Computed values

* AuAgSr (Pnma, #62): r²SCAN electric field gradient V$_{zz}$ at Sr -0.91 ×10²¹ V/m², η$_Q$(Sr) 0.53, absolute value of the nuclear quadrupole coupling constant of strontium 6.73 MHz, highest Sr NQR frequency 1.10 MHz, electric field gradient V$_{zz}$ at Ag 5.46 ×10²¹ V/m², η$_Q$(Ag) 0.26